NaLiZrF6 (P312) | r²SCAN | highest Gamma-point phonon wavenumber of the calculated cell: 576.3 cm^-1 | excess enthalpy over a mechanical mixture of P-31m Na2ZrF6 and P-31m Li2ZrF6: 13.60 meV atom⁻¹
tetragonal Zn4BaGe2Si (P4/mmm) | r²SCAN | atomic volume: 19.6 Å3/atom